SnSi4O9 (#5) / r2SCAN / average Sn-site bond length (7 nearest neighbors): 2.591 Å